Calculated properties

r2SCAN molecular dynamics run on fluorinated monoclinic HfO2(001) (7.6 bridging F per nm²) after a further 0.9 replacements per nm² of O by 2 F, recoil ejection of HfF from the surface, kick away from the surface along its normal, on HfF as a whole incl. bridging ligands, 5 Hf-O, 1 Hf-F and 1 F-Hf anchoring bonds, Hf 2.23 Å below the topmost atom, 1.06 nm² cell, 0 K (remark: not checked against measurements) finished: outward kinetic energy left to the HfF2O once it has escaped (estimated after a recoil of 27.05 eV) = 3.88 eV, outward kinetic energy left to the HfF2O once it has escaped (estimated after a recoil of 30.78 eV) = 10.21 eV